Crystal; Space group; Case; Method; Remark; Result
free-standing (100) film of 4 cation layers cut from body-centred tetragonal (P42/mnm) GaN; -; Miller indices referred to a 5.5 × 5.5 × 3.2 Å cell, clean surface; one-shot HSE06 on r2SCAN+rVV10 orbitals and geometries; "not checked against measurements; the k-mesh can miss a band edge"; electron affinity (from the bulk band edge, mean of both faces) 3.31 eV
gas-phase dissociation CuEt → Cu + C2H5; -; -; PBE0-D3(BJ)//ωB97X-D3(BJ); not checked against measurements; bond dissociation energy at 0 K 2.05 eV
second intermediate in the aqueous cleavage of the Nb-O bond of NbO(OH)2-ONbO(OH)2 (a cluster model of Nb2O5) by H2O2 (keeping its O-O bond); -; "3 further explicit waters, etchant at 1 mol/L, a path on which the metal first binds the new group; at this point: with the bond whole and a new group other than water on the metal"; ωB97M-V/SMD//B3LYP-D4; -; "Nb-O Wiberg bond order (bond to the leaving group) 0.51; intrinsic atomic orbital charge on the central Nb 1.87 e; intrinsic atomic orbital charge on the leaving O -0.81 e"
oxygen vacancy (V_O) close to the interface between amorphous HfO2 and amorphous In3GaZn2O8; -; in the amorphous HfO2, 0.1 Å away from interface 1; HISS; "one site in one model; shallow levels aren't counted; a lower structure may be missing"; stable charge across the gap of amorphous In3GaZn2O8 2 e
amorphous HfO2 with 6.7 OH/nm²; -; "reaction O-H* + HfCp(NMe2)3 → O-Hf(C5H5)(NMe2)2* + HNMe2 (HfCp(NMe2)3 = (cyclopentadienyl)tris(dimethylamido)hafnium) at a full inhibitor layer of methanesulfonic acid (bound by MeSO3H + OH* → CH3SO3* + H2O; 4.2 per nm²), less one molecule per cell,, supercell area 1.19 nm², p_gas = 10 Pa"; transition-state theory on optB88-vdW//r2SCAN+rVV10; "not checked against measurements; a spectator ligand has slipped on or left its metal; an unconfirmed saddle; one patch of a glass that a learned potential made; the reference layer relaxed to a lower form; with estimated vibrations"; "Arrhenius activation energy of the reaction from the adsorbed state (250 °C) 1.40 eV; log10 of the rate constant of the reaction from the adsorbed state in s⁻¹ (250 °C) -5.4; log10 of the reaction probability per collision (250 °C) -16.2"
magnesium incorporated at one Al lattice site 2.3 Å beneath the Al-terminated (001) surface of CuAl2 (θ); -; -; BEEF-vdW on rescaled rev-vdW-DF2 geometries; the same calculation in rev-vdW-DF2 missed its lab check on pure metals; "substitution energy (Mg taken from solid Mg, Al returned to solid Al) 0.19 eV; segregation energy (from the like site 4.7 Å deep, negative if this site is favored) 0.15 eV"
P in place of one Zr atom 4.3 Å below the Si-terminated ZrSi2(021) surface; -; axes c < a < b, P relaxes off the site; RPBE on rescaled rev-vdW-DF2 geometries; the same calculation in rev-vdW-DF2 missed its lab check on pure metals; substitution energy (P taken from gaseous PH3 minus 3/2 H2, Zr returned to solid Zr) 4.27 eV
alpha-germanium(II) selenide; Pnma; point defect Ru_Ge; HSE06 hybrid DFT; a further charge may be stable; highest stable charge 0.00 e
clean Si(001)-(2×1) surface; -; band of the rock of SiH3 bonded to Ge (2 modes per cell) at the reacting site after the step SiH4(g) → SiH3* + H* (at neighbouring atoms of two dimers in one row (bare Ge and bare Ge)), simulation cell of 2.4 nm²; GGA-PBEsol; "not checked against measurements; the product may have lower forms; rough, from few k-points"; infrared intensity (per cell, summed over both in-plane directions) 33 km/mol
amorphous Si3N4 surface bearing 4.3 fluorine atoms and 4.3 NH groups per square nanometer; -; etch step (*N)3SiF + H2O(g) → (*N)2SiF(OH) + *NH (H2O breaking the Si-N back bond), Si site, starting coordination 1 F (1.58 Å) + 3 N (1.73, 1.77, 1.80 Å), rupture of the 1.80 Å bond, lateral cell area 1.16 nm²; transition-state theory on r2SCAN+rVV10; "this method missed its lab check on barriers; a higher saddle may lie on the way; its edge-sharing tetrahedra may be unusually reactive; one patch of a glass that a learned potential made; one site of one small amorphous model; the surface is metastable, as it has a lower form"; "log10 of the rate of crossing the barrier in s⁻¹ (from the gas at 1 Torr, per free site, 25 °C) -2.8; log10 of the rate of crossing the barrier in s⁻¹ (from the gas at 1 Torr, per free site, 250 °C) -1.1; log10 of the rate of crossing the barrier in s⁻¹ (from the gas at 1 Torr, per free site, 600 °C) -0.1; log10 of the rate constant of crossing the barrier in s⁻¹ (from the adsorbed state, 25 °C) -2.1; log10 of the rate constant of crossing the barrier in s⁻¹ (from the adsorbed state, 250 °C) 3.7; log10 of the rate constant of crossing the barrier in s⁻¹ (from the adsorbed state, 600 °C) 6.8"
monolayer WSe2; -; etch step F2(g) → 2 F (together on 1 Se) (F2 breaking its F-F bond), cell area 1.51 nm²; r2SCAN+rVV10; not checked against measurements; reaction energy (from the separated reactants to the product) -2.04 eV
gas-phase reaction Al(iPr-amd)Cl2 → Al(CH3)Cl2 + CH3CH(CH3)NC(CH3)NCHCH3; -; iPr-amd: N,N'-diisopropylacetamidinate; CCSD(T)//PBE0-D3(BJ); not checked against measurements; reaction enthalpy at 298 K 284.8 kJ/mol
parallel bilayer of PtSe2 on SnS2 midway between AbC AbC and AbC BcA stacking; -; registry given bottom first, anions in caps, strained to a shared lattice constant a; HSE06-D3(BJ) on r2SCAN+rVV10 geometries; not checked against measurements; electrostatic potential step (vacuum above minus below) -40.3 mV
Si_Ga in free-standing monolayer GaSe; -; -; r2SCAN+rVV10; not checked against measurements; formation energy when neutral (from diamond-structure Si and solid Ga) 2.12 eV
reaction [Zn(C2H3O2)(H2O)5]⁺ + C2H3O2⁻ ⇌ [Zn(C2H3O2)2(H2O)4] + H2O in water; -; ligand, in any protonation state: acetate; ωB97M-V/SMD//B3LYP-D4 with no outer waters; "this method missed its lab check; the method's mean absolute error on like measurements is 8.1 log units"; "log10 of the binding constant at 25 °C 5.1; standard Gibbs energy of reaction at 25 °C -29.0 kJ/mol"
layer of adsorbed acetylacetonate ligands on the Co/Si-terminated CoSi2(110) surface; -; 1.62 nm² cell, acac: acetylacetonate; RPBE//rev-vdW-DF2; "not checked against measurements; the surface itself rearranges"; mean formation energy per adsorbate (4.9 per nm², against CH4(g), H2O(g) and H2(g)) 7.52 eV
alpha-quartz silicon(IV) oxide; -; point defect K_i, N↑ − N↓ equivalent to 1 μB at q = 0 and 0 μB at q = -1, higher-lying local minimum at q = 0; HSE06 hybrid DFT; one charge is never the lowest (negative U); "mass-weighted displacement ΔQ between the charge states (0/-1) 6.20 amu^½ Å; largest displacement of an atom between the charge states (0/-1) 0.44 Å"
amorphous indium-zinc oxide (2:1 In:Zn); -; "In atom (neighbours O at 2.08, 2.11, 2.19, 2.20, 2.34 and 2.35 Å; nearest metal In at 3.12 Å; 6.65 Å from the defect) at an O vacancy holding one H (charge 0; as H on metal; the missing O was bonded to 4 In; nearest metals In at 2.0 Å, In at 2.2 Å, In at 2.2 Å, In at 2.7 Å and Zn at 3.6 Å)"; HSE06 on r2SCAN geometries; "a learned potential made the glass; it may ionize in a larger cell; this form is never the stable one in HSE06"; "net s spin on the atom (in its PAW sphere) 0.003 electrons; net p spin on the atom (in its PAW sphere) 0.001 electrons; net d spin on the atom (in its PAW sphere) 0.001 electrons"
gaseous InMe2(NCO); -; name: (isocyanato)dimethylindium; binary-encounter-Bethe (BEB) theory on Hartree-Fock orbitals with an ωB97M-V threshold; not checked against measurements; "total electron-impact ionization cross section at 70 eV 13.5 Å²; total electron-impact ionization cross section at 100 eV 13.5 Å²; total electron-impact ionization cross section at 200 eV 11.3 Å²; total electron-impact ionization cross section at 500 eV 6.91 Å²; total electron-impact ionization cross section at 1000 eV 4.28 Å²"
CH4/α-MoO3(010) adsorption system, bare surface; -; non-dissociative adsorption, θ = 0.77 nm⁻²; ωB97M-V//r2SCAN+rVV10; -; adsorption energy (negative if bound) -0.13 eV
the gas-phase dissociation HfCl4(NH3)⁺ → HfCl4 + NH3⁺; -; -; ωB97M-V//ωB97X-D3(BJ); not checked against measurements; dissociation energy at 0 K 1.06 eV
CH2C adsorbed on the Mo(321) surface; -; -; RPBE//rev-vdW-DF2; the same calculation in rev-vdW-DF2 missed its lab check; formation energy (against CH4(g) and H2(g)) 1.94 eV
amorphous indium-gallium oxide (1:1 In:Ga); -; "H atom (neighbours In at 1.88 Å (which has 5 O), In at 2.00 Å (5 O); nearest O at 2.58 and 2.69 Å) at an O vacancy holding one H (charge +1; as H on metal; the missing O was bonded to 2 In and 1 Ga; nearest metals In at 1.8 Å, In at 2.0 Å, Ga at 2.8 Å, In at 3.6 Å and Ga at 3.7 Å)"; LAK on r2SCAN geometries; "such values missed their lab check, which had only other elements; a learned potential made the glass; includes a lasting rearrangement of the glass"; "quadrupole coupling C_Q of ²H 0.040 MHz; field-gradient asymmetry η 0.66"
amorphous Al2O3 with 7.2 OH/nm²; -; "MoO2Cl2 adsorbed on a full inhibitor layer of pyrrole (bound by pyrrole + OH* → C4H4N* + H2O; 2.7 per nm²), supercell area of 1.11 nm²"; optB88-vdW//r2SCAN+rVV10; "not checked against measurements; one patch of a glass that a learned potential made; the slab has a lower form"; molecular adsorption energy (negative if bound) -1.17 eV